lutetium bismuth selenide (Lu5BiSe4) (Immm) / PET-OMat-S (machine-learned potential) / shear modulus (Hill average): 26.49 GPa / Young's modulus (Hill average): 70.97 GPa / Poisson's ratio (Hill average): 0.340 / longitudinal speed of sound in a polycrystal: 3.353 km/s / transverse speed of sound in a polycrystal: 1.653 km/s / elastic Debye temperature: 191.6 K
Cd2Hg2S2TeSe (P4/mmm) / r2SCAN+D3(BJ) / density of states within about 0.2 eV of the Fermi level: 0.262 states/eV per atom
C10Br8N2 (P21/c) / MS-PBEl / theoretical smallest direct gap: 2.769 eV
Ti2Re2S3Te5 (P3m1) / r2SCAN+rVV10 / density of states within about 0.4 eV of the Fermi level: 0.617 states/eV per atom
intermetallic Pd3Co4Ni (Pm) / DFT-r2SCAN (remark: doubtful: it includes the strain energy of another functional's geometry) / energy of formation: 0.04 eV/atom
rubidium chromium selenide (RbCrSe2) (R-3m), up-up-down-down magnetic structure / HSEsol / largest spin moment on one atom: 3.104 μB
indium bismuth selenide (InBiSe2) (Pm) / DFT-HSE06 / density of states within about 0.4 eV of the Fermi level: 0.322 states/eV per atom
Sr4AuZn3 (Pmm2) / SCAN+rVV10 / density of states within about 0.2 eV of the Fermi level: 0.745 states/eV per atom